Computed values

An N atom (bonded to 2 H and N, and to Ru of the surface; one of 2 alike) of intact adsorbed N2H4 on clean Ru(0001) (θ = 0.99 nm⁻²) was studied in RPBE ΔSCF on r²SCAN+rVV10 geometries (remark: not checked against measurements), where its vacuum-referenced N 1s binding-energy shift (work function of the adsorbate-free surface added) vs. gas-phase N2H4 (N bonded to 2 H and N) equals -0.09 eV.
An N atom (bonded to 3 C; one of 2 alike) of intact adsorbed 1,3-dimethylimidazol-2-ylidene on OH-terminated amorphous HfO2 (6.7 OH nm⁻²) (θ = 0.84 nm⁻²) was studied in r²SCAN ΔSCF on r²SCAN+rVV10 geometries (remark: not checked against measurements; one small patch, and a learned potential made the glass), where its core-level N 1s binding-energy shift (relative to N bonded to 3 C in gaseous IMe) equals -0.13 eV, its initial-state part of the N 1s shift (relative to N bonded to 3 C in gaseous IMe) equals 1.01 eV and its final-state (screening) part of the N 1s shift (relative to N bonded to 3 C in gaseous IMe) equals -1.14 eV.
Within HSE06 ΔSCF on r²SCAN geometries, nitrogen on a lattice site next to nitrogen on a lattice site in diamond cubic Si (charge 0, atom: N with 3 Si at 1.83 Å, part of the defect) (remark: such values missed their lab check; one k-point can split like atoms by about 0.3 eV) is found to have a N 1s BE shift referenced to the nitrogen-on-silicon defect with charge -1 of 0.64 eV.
Within PBEsol ΔSCF on r²SCAN+rVV10 geometries, an N atom (in C2H6N; bonded to 2 C, and to Al of the surface) of reacted SiH(NMe2)3 (split into C4H13N2Si (on Al and N) and C2H6N (on Al)) on bare AlN(10-10) (coverage 1.08 per nm²) (remark: not checked against measurements; other products may be lower) is found to have a N 1s XPS chemical shift vs. gas-phase SiH[N(CH3)2]3 (N bonded to 2 C and Si) of -1.23 eV.
Within HSE06 ΔSCF on r²SCAN geometries, an aluminum substitutional on silicon next to an oxygen interstitial defect in beta-Si3N4 (charge -1, atom: N with 1 O at 1.51 Å, 2 Si at 1.74 Å and 1 Al at 1.95 Å, 1.5 Å from the defect) (remark: such values missed their lab check) is found to have a N 1s core-level shift relative to the same site in the perfect crystal of 1.13 eV and a N 1s XPS chemical shift vs. the mean of all nitrogen sites in the defect-free crystal of 1.23 eV.
An N atom (in C4H13HfN2O; bonded to 2 C and Hf; one of 2 alike) of the adsorbed product of the step O-Hf(C5H5)(NMe2)2* + H2O → O-Hf(NMe2)2(OH)* + CpH (earlier: HfCp(NMe2)3 binds at O-H and loses NMe2 as HNMe2) on α-cristobalite SiO2(101) slab with single (Q3) silanols at a coverage of 4.9 nm⁻² (θ = 0.61 nm⁻²) was studied in PBEsol ΔSCF on r²SCAN+rVV10 geometries (remark: not checked against measurements; the product may have lower forms), where its N 1s core-level shift (CLS) from the N site with 2 C and one Hf as bonded neighbors in gas-phase Hf(C5H5)(NMe2)3 equals 0.58 eV.
Within HSE06 ΔSCF on r²SCAN+rVV10 geometries, an N atom (in C4H12NSi; bonded to 2 C and Si; accepting an H bond from O) of the adsorbed product of the step O-H* + SiMe2(NMe2)2 → O-SiMe2(NMe2)* + HNMe2 on hydroxylated α-Al2O3(0001) termination with 15.3 μ-OH/nm² (θ = 0.73 nm⁻²) (remark: not checked against measurements; the product may have lower forms) is found to have a N 1s core-level shift with respect to N bound to 2 C and Si in gaseous bis(dimethylamino)dimethylsilane of -0.71 eV.
Within PBEsol ΔSCF on r²SCAN geometries, a germanium substitutional on gallium next to a phosphorus substitutional on nitrogen in hexagonal GaN (charge +1, atom: N with 1 Ge at 1.88 Å and 3 Ga at 1.96 to 2.00 Å, 1.9 Å from the defect) (remark: such values missed their lab check) is found to have a N 1s core-level binding energy shift from the defect-free crystal of 0.85 eV.
An N atom (bonded to 1 N at 1.61 Å and 2 Si at 1.69 to 1.78 Å; 0.0 Å from the defect's centre; 3.5 Å into the amorphous Si3N4 from the interface at the metal face (0001) of Al0.25Ga0.75N) at an N dangling bond (backed by two Si) (charge +1; 3.5 Å into the amorphous Si3N4 from the interface at the metal face (0001) of Al0.25Ga0.75N) in a stack of Si3N4 on the polar planes of Al0.25Ga0.75N was studied in HSE06 ΔSCF (remark: atoms' shifts narrowly missed their lab check; one small model of the interface; includes this model's interface dipole), where its ΔEB(N 1s) with respect to the mean EB inside the Al0.25Ga0.75N without the defect equals 1.59 eV.
Within r²SCAN ΔSCF on r²SCAN+rVV10 geometries, an N atom (bonded to 2 C and Hf, and to Ti of the surface; N-C 1.47 Å, N-Hf 2.16 Å, N-surface Ti 2.29 Å) of intact adsorbed HfCp(NMe2)3 on clean (100) surface of TiN (θ = 0.86 nm⁻²) (remark: not checked against measurements; the hole is probably overscreened in this small cell) is found to have a N 1s core-level shift relative to N bonded to 2 C and Hf in gas-phase HfCp(NMe2)3, with the work function of the adsorbate-free surface added of -0.73 eV and a final-state (screening) part of the N 1s shift (relative to N bonded to 2 C and Hf in gaseous HfCp(NMe2)3, after adding the adsorbate-free surface's work function) of -1.96 eV.
Within HSE06 ΔSCF on r²SCAN geometries, a nitrogen interstitial defect next to an oxygen interstitial defect in 4H-SiC (4H polytype, charge -1, on the C site with 4 Si at 1.88 to 1.90 Å, atom: N with 1 C at 1.42 Å and 2 Si at 1.68 to 1.74 Å, part of the defect) (remark: such values missed their lab check) is found to have a N 1s BE shift referenced to the nitrogen-on-carbon defect with charge +1 of -2.79 eV.
Within r²SCAN ΔSCF on r²SCAN+rVV10 geometries, an N atom (bonded to 2 C and Hf, and to Ti of the surface; one of 2 alike) of intact adsorbed HfCp(NMe2)3 on clean C54 TiSi2(001) surface (θ = 0.64 nm⁻²) (remark: not checked against measurements; the thin slab distorts; the surface is metastable, as it has a lower form; partly dissociated, with a bond stretched by over 18%) is found to have a N 1s core-level shift relative to N bonded to 2 C and Hf in gas-phase HfCp(NMe2)3, with the work function of the adsorbate-free surface added of -0.74 eV, an initial-state part of the N 1s shift (relative to N bonded to 2 C and Hf in gaseous HfCp(NMe2)3, after adding the adsorbate-free surface's work function) of 1.28 eV and a final-state (screening) part of the N 1s shift (relative to N bonded to 2 C and Hf in gaseous HfCp(NMe2)3, after adding the adsorbate-free surface's work function) of -2.02 eV.
Within PBEsol ΔSCF on r²SCAN+rVV10 geometries, an N atom (bonded to 2 C and Si; one of 2 alike) of intact adsorbed SiMe2(NMe2)2 on Ir(111), with a quarter layer of O in fcc hollows (2×2) (coverage 0.98 per nm²) (remark: not checked against measurements) is found to have a N 1s CLS (reference: N bonded to 2 C and Si in gaseous BDMADMS, adsorbate-free surface WF added) of 0.30 eV.
Within PBEsol ΔSCF on r²SCAN+rVV10 geometries, an N atom (in C5H16NSi2; bonded to H and 2 Si, and to Ru of the surface) of reacted SiMe3(NHSiMe3) (split into C5H16NSi2 (on Ru) and CH3 (on Ru)) on clean (110) surface of RuAl (θ = 1.00 nm⁻²) (remark: not checked against measurements; other products may be lower) is found to have a core-level N 1s binding-energy shift (relative to N bonded to H and 2 Si in gaseous SiMe3(NHSiMe3), after adding the adsorbate-free surface's work function) of -0.29 eV.
Within PBEsol ΔSCF on r²SCAN+rVV10 geometries, an N atom (in C8H24N4Ta; bonded to 2 C and Ta, and to Si of the surface) of reacted Ta(NMe2)5 (split into C8H24N4Ta (on Co and Si) and C2H6N (on Si)) on CoSi2(111) without adsorbates, its outer trilayer consisting of one Co plane between two Si planes (θ = 0.91 nm⁻²) (remark: not checked against measurements; other products may be lower) is found to have a N 1s binding energy shift relative to the average over inequivalent N atoms bonded to 2 C and Ta in gas-phase Ta(NMe2)5, with the work function of the adsorbate-free surface added of 1.10 eV.
Within PBEsol ΔSCF on HSE06 geometries, an N atom (bonded to 3 Al at 1.77 to 1.82 Å; 0.2 Å from the defect's centre; 1.0 Å into the amorphous Al2O3 from the interface at the N face (000-1) of Al0.25Ga0.75N) at an O vacancy (charge 0; 1.1 Å into the amorphous Al2O3 from the interface at the N face (000-1) of Al0.25Ga0.75N) in a stack of Al2O3-on-Al0.25Ga0.75N heterostructure with (0001) substrate orientation (remark: atoms' shifts narrowly missed their lab check; one small model of the interface; the glass has partly ordered; atoms move off their sites; includes this model's interface dipole) is found to have a ΔEB(N 1s) with respect to the mean EB inside the Al0.25Ga0.75N without the defect of -1.56 eV, a ΔE_init(N 1s) relative to the mean binding energy inside defect-free Al0.25Ga0.75N of -1.96 eV and a screening contribution to the N 1s core-level shift, referenced to the average inside the Al0.25Ga0.75N without the defect of 0.40 eV.
Within PBEsol ΔSCF on r²SCAN+rVV10 geometries, an N atom (bonded to 2 H and C, and to Zn of the surface; donating an H bond to O) of intact adsorbed aniline on pristine am-InGaZnO4 surface (θ = 0.86 nm⁻²) (remark: not checked against measurements; one small patch, and a learned potential made the glass) is found to have a ΔEB(N 1s) relative to N bound to 2 H and C in aniline vapor of 1.04 eV.